{"compound": "α-cristobalite SiO2(101) with 4.9 single silanols per nm²", "system": "band of the bend of CH bonded to two C (mixed with the motion of the slab's own bonds; the 8th highest in wavenumber of 8 such; one mode per cell) at the reacting site after the step O-H* + SiPh(OMe)3 → O-SiPh(OMe)2* + MeOH, 1.6 nm² cell", "method": "GGA-PBEsol", "remark": "such values missed their lab check in r2SCAN+rVV10; another conformer than in r2SCAN+rVV10; the product may have lower forms; less sure, as it couples to atoms that were held", "harmonic frequency [1/cm]": 692}